First-principles data

- tetragonal Co₄LaB₄ (0 0 1) (P4₂/n, #86), film 5.6 angstroms in thickness: DFT-HSE06 calculated E_gap 0.00 eV